Simulation summary

Task: estimate the HSE result for Ba4Mg4SiGe3 (space group Pm).
Answer: theoretical energy gap 0.39 eV